{"formula": "gas-phase DEA reaction FeH(CO) + e⁻ → Fe(CO)⁻ + H", "xc": "r2SCAN-D4//ωB97X-D3(BJ)", "remark": "not checked against measurements", "0 K thermochemical limit for the reaction [eV]": 2.22}
{"formula": "the gas-phase dissociative ionization e⁻ + As(NMe2)2 → As(NMe2)⁺ + NMe2 + 2 e⁻", "xc": "ωB97M-V//ωB97X-D3(BJ)", "remark": "not checked against measurements", "0 K thermochemical limit for the reaction [eV]": 9.16}
{"formula": "e + Hf(NCO)4 → NCO + Hf(NCO)3+ + 2e (dissociative ionization, gas phase)", "xc": "B2GP-PLYP-D3(BJ)//ωB97X-D3(BJ)", "remark": "not checked against measurements", "0 K thermochemical limit for the reaction [eV]": 12.89}
{"formula": "gas-phase DEA reaction VOCl2 + e⁻ → VOCl⁻ + Cl", "xc": "ωB97M-V//ωB97X-D3(BJ)", "remark": "not checked against measurements", "0 K thermochemical limit for the reaction [eV]": 2.20}
{"formula": "gas-phase dissociative electron attachment e⁻ + SnH3(OSiMe3) → SnH2(OSiMe3) + H⁻", "xc": "r2SCAN-D4//ωB97X-D3(BJ)", "remark": "not checked against measurements", "0 K thermochemical limit for the reaction [eV]": 2.33}
{"formula": "ion-pair dissociation of gaseous GeH into Ge⁺ and H⁻ by electron impact", "xc": "CCSD(T)//ωB97X-D3(BJ)", "remark": "not checked against measurements", "0 K thermochemical limit for the reaction [eV]": 9.87}
{"formula": "reaction SiHClBr2(g) + e⁻ → SiClBr2⁺(g) + H(g) + 2e⁻", "xc": "ωB97M-V//ωB97X-D3(BJ)", "remark": "not checked against measurements", "0 K thermochemical limit for the reaction [eV]": 11.41}
{"formula": "gas-phase DEA reaction CF3COOH + e⁻ → CF3CO2⁻ + H", "case": "parent molecule: trifluoroacetic acid", "xc": "PBE0-D3(BJ)//ωB97X-D3(BJ)", "remark": "not checked against measurements", "0 K thermochemical limit for the reaction [eV]": 0.37}
{"formula": "gas-phase DEA reaction SnF2Cl2 + e⁻ → SnFCl2⁻ + F", "xc": "ωB97M-V//ωB97X-D3(BJ)", "remark": "not checked against measurements", "0 K thermochemical limit for the reaction [eV]": 0.48}
{"formula": "dissociative electron capture by Ir(NH2)2 in the gas phase giving Ir(NH2) + NH2⁻", "xc": "ωB97M-V//ωB97X-D3(BJ)", "remark": "not checked against measurements", "0 K thermochemical limit for the reaction [eV]": 2.92}
{"formula": "gas-phase dissociative ionization e⁻ + BMe2(NH3) → BMe2 + NH3⁺ + 2 e⁻", "xc": "B2GP-PLYP-D3(BJ)//ωB97X-D3(BJ)", "remark": "not checked against measurements", "0 K thermochemical limit for the reaction [eV]": 10.81}
{"formula": "gas-phase ion-pair formation e⁻ + Rh(Me-amd)(C2H4) → Rh(C2H4)⁺ + Me-amd⁻ + e⁻", "case": "Me-amd: N,N'-dimethylacetamidinato", "xc": "r2SCAN-D4//ωB97X-D3(BJ)", "remark": "not checked against measurements", "0 K thermochemical limit for the reaction [eV]": 8.76}
{"formula": "reaction SiF3O(g) + e⁻ → SiF3⁺(g) + O(g) + 2e⁻", "xc": "PBE0-D3(BJ)//ωB97X-D3(BJ)", "remark": "not checked against measurements", "0 K thermochemical limit for the reaction [eV]": 14.04}
{"formula": "the gas-phase ion-pair formation e⁻ + SnMe2(NMe2) → SnMe(NMe2)⁺ + CH3⁻ + e⁻", "xc": "ωB97M-V//ωB97X-D3(BJ)", "remark": "not checked against measurements", "0 K thermochemical limit for the reaction [eV]": 8.68}
{"formula": "ion-pair production in the gas phase (e + CH4 → CH3⁺ + H⁻ + e)", "xc": "PBE0-D3(BJ)//ωB97X-D3(BJ)", "remark": "not checked against measurements", "0 K thermochemical limit for the reaction [eV]": 13.73}
{"formula": "ion-pair production in the gas phase (e + CFCl3 → CFCl2⁺ + Cl⁻ + e)", "xc": "B2GP-PLYP-D3(BJ)//ωB97X-D3(BJ)", "remark": "not checked against measurements", "0 K thermochemical limit for the reaction [eV]": 7.75}
{"formula": "gas-phase dissociative ionization e⁻ + GeMeF → GeMe + F⁺ + 2 e⁻", "xc": "B2GP-PLYP-D3(BJ)//ωB97X-D3(BJ)", "remark": "not checked against measurements", "0 K thermochemical limit for the reaction [eV]": 22.80}
{"formula": "gas-phase dissociative electron attachment e⁻ + In(iPr)2 → In(iPr)⁻ + iPr", "xc": "PBE0-D3(BJ)//ωB97X-D3(BJ)", "remark": "not checked against measurements", "0 K thermochemical limit for the reaction [eV]": 0.40}
{"formula": "the gas-phase dissociative electron attachment e⁻ + SeO2F2 → SeO2F + F⁻", "xc": "ωB97M-V//ωB97X-D3(BJ)", "remark": "not checked against measurements", "0 K thermochemical limit for the reaction [eV]": 0.01}
{"formula": "gas-phase dissociative ionization e⁻ + AlMe(SH) → AlMe + SH⁺ + 2 e⁻", "xc": "CCSD(T)//ωB97X-D3(BJ)", "remark": "not checked against measurements", "0 K thermochemical limit for the reaction [eV]": 12.86}
{"formula": "gas-phase ion-pair formation e⁻ + SnMe2(NH2)2 → SnMe(NH2)2⁺ + CH3⁻ + e⁻", "xc": "ωB97M-V//ωB97X-D3(BJ)", "remark": "not checked against measurements", "0 K thermochemical limit for the reaction [eV]": 9.08}
{"formula": "gas-phase dissociative ionization e⁻ + RhCp(py) → Rh(py)⁺ (rearranged) + Cp + 2 e⁻", "case": "py: pyridine", "xc": "B2GP-PLYP-D3(BJ)//ωB97X-D3(BJ)", "remark": "not checked against measurements", "0 K thermochemical limit for the reaction [eV]": 10.43}
{"formula": "gas-phase DEA reaction Ge(O)H2 + e⁻ → GeH2 + O⁻", "xc": "PBE0-D3(BJ)//ωB97X-D3(BJ)", "remark": "not checked against measurements", "0 K thermochemical limit for the reaction [eV]": 3.07}
{"formula": "the gas-phase dissociative ionization e⁻ + RuF3(OH) → RuF2(OH) + F⁺ + 2 e⁻", "xc": "B2GP-PLYP-D3(BJ)//ωB97X-D3(BJ)", "remark": "not checked against measurements; a ground state's spin is unsure", "0 K thermochemical limit for the reaction [eV]": 20.84}
{"formula": "the gas-phase dissociative ionization e⁻ + SnHBr → SnBr⁺ + H + 2 e⁻", "xc": "B2GP-PLYP-D3(BJ)//ωB97X-D3(BJ)", "remark": "not checked against measurements", "0 K thermochemical limit for the reaction [eV]": 9.45}
{"formula": "e + GeF(NH2)2 → NH2 + GeF(NH2)+ + 2e (dissociative ionization, gas phase)", "xc": "CCSD(T)//ωB97X-D3(BJ)", "remark": "not checked against measurements", "0 K thermochemical limit for the reaction [eV]": 11.09}
{"formula": "gas-phase dissociative electron attachment e⁻ + Hmmp → (CH3)2COH + CH2OMe⁻ (rearranged)", "case": "parent molecule: 1-methoxy-2-methyl-2-propanol", "xc": "PBE0-D3(BJ)//ωB97X-D3(BJ)", "remark": "not checked against measurements", "0 K thermochemical limit for the reaction [eV]": 1.59}
{"formula": "gas-phase dissociative electron attachment e⁻ + SiH3(OiPr) → SiH2(OiPr) + H⁻", "xc": "PBE0-D3(BJ)//ωB97X-D3(BJ)", "remark": "not checked against measurements", "0 K thermochemical limit for the reaction [eV]": 3.11}
{"formula": "reaction TiCl4(g) + e⁻ → TiCl3⁺(g) + Cl(g) + 2e⁻", "xc": "CCSD(T)//ωB97X-D3(BJ)", "remark": "not checked against measurements; some of this molecule's thresholds have a large triples correction", "0 K thermochemical limit for the reaction [eV]": 12.82}
{"formula": "fragmentation of a free BiS molecule into atomic bismuth and the S⁻ anion upon electron capture", "xc": "CCSD(T)//ωB97X-D3(BJ)", "remark": "not checked against measurements", "0 K thermochemical limit for the reaction [eV]": 1.13}
{"formula": "gas-phase dissociative ionization e⁻ + Nb(NtBu)(OH)3 → Nb(OH)3 + NtBu⁺ (rearranged) + 2 e⁻", "xc": "PBE0-D3(BJ)//ωB97X-D3(BJ)", "remark": "not checked against measurements; a ground state's spin is unsure", "0 K thermochemical limit for the reaction [eV]": 11.65}
{"formula": "dissociative electron capture by GeH(NH2)3 in the gas phase giving GeH(NH2)2 + NH2⁻", "xc": "B2GP-PLYP-D3(BJ)//ωB97X-D3(BJ)", "remark": "not checked against measurements", "0 K thermochemical limit for the reaction [eV]": 3.06}